First-principles data

The reaction [C2H3O2]* + Ru(C6H6)(chd) → [C2H3O2]Ru(C6H6)* + chd (Ru(C6H6)(chd) = (benzene)(1,3-cyclohexadiene)ruthenium) at a full inhibitor layer of acetic acid (bound by AcOH + OH* → C2H3O2* + H2O; 3.4 per nm²), less one molecule per cell, on amorphous SiO2 film surface with an areal OH density of 4.1/nm² (at a gas pressure of 10 Pa, in a 1.45 nm² simulation cell) was studied in transition-state theory on optB88-vdW//r2SCAN+rVV10 (remark: not checked against measurements; from a constrained structure, not a true saddle; one patch of a glass that a learned potential made; other bonds change too; the constraint may raise the top; the slab has a lower form; the true top may be higher; with estimated vibrations), where its lg(r_net / s⁻¹) per site, competing pathways excluded, T = 150 °C equals -25.7, its lg(r_net / s⁻¹) per site, competing pathways excluded, T = 250 °C equals -21.1 and its lg(r_net / s⁻¹) per site, competing pathways excluded, T = 350 °C equals -17.9.